DFT results

* the gas-phase addition Mo((CH3)3CN)2(N(CH3)2)2 + SiH4 → Mo((CH3)3CNH)((CH3)3CN)(N(CH3)2)2(SiH3): transition-state theory with Eckart tunneling on r2SCAN-D4//ωB97X-D3(BJ) (remark: not checked against measurements; may be far slower at low pressure) log10 of the rate constant in cm³ molecule⁻¹ s⁻¹ (100 °C, high-pressure limit) -36.3, log10 of the rate constant in cm³ molecule⁻¹ s⁻¹ (200 °C, high-pressure limit) -31.5, log10 of the rate constant in cm³ molecule⁻¹ s⁻¹ (300 °C, high-pressure limit) -28.3, log10 of the rate constant in cm³ molecule⁻¹ s⁻¹ (400 °C, high-pressure limit) -26.1
* interstitial F at the coincidence interface of Al-terminated θ-CuAl2(001) with Ti(0001), one impurity atom per 1.08 nm², near-coincidence match of 3:15 surface cells, in-plane rotation 15°, misfit accommodated by straining the titanium 0.1% and -3.6%: RPBE (remark: not checked against measurements; an idealized interface, with no sites tried inside the Ti; the partner has distorted; may depend strongly on the coverage; the interface was relaxed in a higher electronic state) segregation energy from an interstitial site in bulk CuAl2 (negative if bound) (most stable site) -0.52 eV
* H_i in a-In-Ge-O (In:Ge = 5:1), site mean, EF set to the CBM, μ = ½E(H2): HISS (remark: a learned potential made the glass; not checked against measurements; some of its traps are shallow in r2SCAN, and may ionise in a larger cell) formation energy (charge -1) 0.45 eV
* P_Ta substitutional defect in amorphous Ni50Ta50, unweighted average over sites: PBEsol on r2SCAN geometries (remark: the same calculation in r2SCAN missed its lab check; a learned potential made the glass; only 1 site gave a value; sites were chosen for an easy hop of the host's atom) activation energy of the vacancy hop relative to Ta's own (barrier difference less binding) 0.73 eV